First-principles data

TiRuNi2Si8 (space group Cmmm), at 12 gigapascals | PET-OMAD-S (machine-learned potential) | volume per atom: 13.1 A^3/atom
La4Y2O9 (space group R3), biaxially strained by -0.5% in the (0001) plane | GGA-PBEsol | out-of-plane strain ε⊥ for the (0001) orientation: 0.610 %
body-centered tetragonal carbon | GFN1-xTB (tight binding) | bulk modulus B0: 493 GPa [lab value: C (diamond, Fd-3m): bulk modulus 443 GPa]
Sb2SC (space group P6_3/mmc) | GGA-PBE | N(E) within ~0.2 eV of EF: 0.253 states/eV per atom
indium(III) antimonide (space group Cmcm) | PET-MAD-S 1.6 (machine-learned potential) | ΔEf: -0.05 eV per atom [lab value: InSb (zincblende, F-43m): formation enthalpy -30.5 kJ/mol, or -0.158 eV/atom (300 K)]
InAlAs2 (space group P-3m1) | r²SCAN | calculated Eg: 0.00 eV
BiSbSe3, 2D form, biaxially strained in plane by +2% | HSEsol | calculated Eg: 0.77 eV
hafnium(IV) chloride (space group P2/c), uniaxial [100] strain of -1% | PBE+D3(BJ) (remark: without LO-TO splitting) | top zone-centre optical mode: 385 1/cm
SnReTe4 (space group P-6m2) | rev-vdW-DF2 | volume per atom: 28.4 A^3/atom
InB5As6 (space group Cm) | GGA-PBEsol (remark: doubtful) | mass density: 5.478 g/cm^3
GeSiO4 (space group P1), P1 ordering, 50% unlike pairs | SevenNet-l3i5 (machine-learned potential) (remark: doubtful: the cells may differ in a second way, such as a distortion that only some of them made, so their differences needn't come from the stated change) | volume per atom: 16.3 A^3/atom
Mo5Ge3 (space group I4/mcm) | GGA-PBE | N(E) within ~0.4 eV of EF: 0.642 states/eV per atom
Al3As2Sb (space group Imm2), +2.4% axial strain along [100] at fixed cross-section | GGA-PBEsol (remark: doubtful) | relative permittivity εr (electronic contribution, averaged over directions): 10.82
AuIn (space group Pm-3m) | GGA-PBE | N(E) within ~0.2 eV of EF: 0.441 states/eV per atom
PtAu (space group P-6m2), uniaxial [0001] strain of +0.5% | GGA-PBEsol | N(E) within ~0.2 eV of EF: 0.511 states/eV per atom | average electron speed at the Fermi level: 7.239 10⁵ m/s | energy relative to the unstrained structure: 0.343 meV atom⁻¹ | applied uniaxial stress (σ > 0 for tension): 1.066 GPa
bcc elemental iron | GGA-PBEsol | elastic stiffness c12: 174.8 GPa | elastic stiffness c44: 124.6 GPa | largest single-site spin moment (m_max): 2.102 Bohr magnetons [lab value: C12 141 GPa (α, single crystal), C44 117.83 GPa (α, single crystal, 300 K, adiabatic), ordered moment 2.2 μB (bcc, for Fe, 0 K, neutron diffraction)]